Crystal, Space group, Theory, Result
orthorhombic CaMg2Ga, "Cmcm, #63", r2SCAN meta-GGA, mean Bader effective charge Q_B of Ca 1.31 e; mean Bader effective charge Q_B of Mg 0.86 e; mean Bader effective charge Q_B of Ga -3.03 e
monoclinic Pt5In2S6, "P2_1/c, #14", r2SCAN meta-GGA, mean Bader effective charge Q_B of Pt 0.17 e; mean Bader effective charge Q_B of In 0.72 e; mean Bader effective charge Q_B of S -0.38 e
triclinic Y7FeBr12, "P-1, #2", r2SCAN+rVV10, mean Bader effective charge Q_B of Y 1.71 e; mean Bader effective charge Q_B of Fe -2.86 e; mean Bader effective charge Q_B of Br -0.76 e
tetragonal Rb2KZrOF5, "I4mm, #107", r2SCAN meta-GGA, mean Bader effective charge Q_B of Rb 0.91 e; mean Bader effective charge Q_B of K 0.88 e; mean Bader effective charge Q_B of Zr 2.71 e; mean Bader effective charge Q_B of O -1.30 e; mean Bader effective charge Q_B of F -0.82 e
tetragonal Ba4InP4, "P4_2/nmc, #137", r2SCAN+rVV10, mean Bader effective charge Q_B of Ba 1.34 e; mean Bader effective charge Q_B of In 0.67 e; mean Bader effective charge Q_B of P -1.51 e
tetragonal LaAu8Al4, "I4/mmm, #139", r2SCAN meta-GGA, mean Bader effective charge Q_B of La 1.70 e; mean Bader effective charge Q_B of Au -1.06 e; mean Bader effective charge Q_B of Al 1.70 e
trigonal Hf3ZrAs2P2, "P3m1, #156", r2SCAN meta-GGA, mean Bader effective charge Q_B of Hf 1.73 e; mean Bader effective charge Q_B of Zr 1.67 e; mean Bader effective charge Q_B of As -1.51 e; mean Bader effective charge Q_B of P -1.92 e
trigonal Cs2NaGaCl6, "P-3m1, #164", r2SCAN+rVV10, mean Bader effective charge Q_B of Cs 0.88 e; mean Bader effective charge Q_B of Na 0.87 e; mean Bader effective charge Q_B of Ga 1.68 e; mean Bader effective charge Q_B of Cl -0.72 e
tetragonal FeRhPd2, "P4mm, #99", r2SCAN meta-GGA, mean Bader effective charge Q_B of Fe 0.73 e; mean Bader effective charge Q_B of Rh -0.32 e; mean Bader effective charge Q_B of Pd -0.20 e
VPd12Cu3, P4/mmm, r2SCAN meta-GGA, mean Bader effective charge Q_B of V 1.31 e; mean Bader effective charge Q_B of Pd -0.18 e; mean Bader effective charge Q_B of Cu 0.30 e
monoclinic Pm4N2S3, "C2/m, #12", r2SCAN meta-GGA, mean Bader effective charge Q_B of Pm 1.92 e; mean Bader effective charge Q_B of N -1.75 e; mean Bader effective charge Q_B of S -1.40 e
Sr2Ag2NpS5, C2/m, r2SCAN meta-GGA, mean Bader effective charge Q_B of Ag 0.36 e; mean Bader effective charge Q_B of Sr 1.55 e; mean Bader effective charge Q_B of Np 2.01 e; mean Bader effective charge Q_B of S -1.17 e